First-principles data

crystal & symmetry & system & theory & remark & result \\
\hline
Cs₂LiGaHF₅ & Cm, monoclinic & - & LDA & doubtful & reciprocal of the direction-averaged inverse hole effective mass 6.809 m_0 \\
WMoS₂Te₂ & Cm, monoclinic & - & r²SCAN+rVV10 & - & reciprocal of the direction-averaged inverse hole effective mass 1.338 m_0 \\
InTeI & P2₁/c, monoclinic & two-dimensional structure, 2 layers & PBE+D3(BJ) & - & reciprocal of the direction-averaged inverse hole effective mass 0.551 m_0 \\
Li₄S₃O & P3m1, trigonal & - & PBE & - & reciprocal of the direction-averaged inverse hole effective mass 1.186 m_0; ω_max(Γ) of the simulation cell 644.0 cm-1 \\